Computed values

Ta2NbC2 [C2/c] by DFT (r2SCAN) → mean density of states in a window of roughly ±0.2 eV centred on EF 0.352 states/eV per atom